First-principles data

[r2SCAN+rVV10] Nb(110) clean surface, reaction WF6 → WF5* + F* (dissociative adsorption), cell cross-section 1.23 nm² parallel to the surface (remark: a structure isn't fully relaxed; other bonds change too): TS bond length of the W–F bond that is cleaved = 2.44 angstrom, lower bound on the TS imaginary frequency = 118 1/cm